Calculated properties

DD-r²SCAN run on monoclinic hafnium dioxide, Ir substitutional on Hf, overall spin moment 1 μB when the defect charge is 0, 0 μB when it is -1 (remark: the host also self-traps holes; such values missed their lab check) finished: free-to-bound emission linewidth at 0 K (hole capture in charge state -1) = 0.51 eV